Computed values

[DFT-PBEsol] ZrCuGa (space group F-43m), neutral Zr-on-Ga antisite, 48-atom cell: density of states within about 0.4 eV of the Fermi level = 0.317 states/eV per atom
[DFT-PBEsol] HoCr6Ge6 (space group P6/mmm), Si atom occupying a Ge lattice site (Si_{Ge}) (site 2 of 3), x_Si = 16.7%: lattice constant a = 5.018 Å, lattice constant c = 8.174 Å, mean distance from the doped site to its 6 nearest neighbours = 2.481 Å, change in volume per atom = -1.053 %
[DFT-r2SCAN] In3PAs2 (space group P-3m1), neutral As interstitial (As_{i}), 24-site supercell (remark: doubtful: a label or description may not fit the structure that was computed): density of states within about 0.4 eV of the Fermi level = 0.328 states/eV per atom
[DFT-r2SCAN] La4Br5Cl (space group C2/m): lattice constant a = 18.70 Å, lattice constant b = 4.072 Å, lattice constant c = 8.667 Å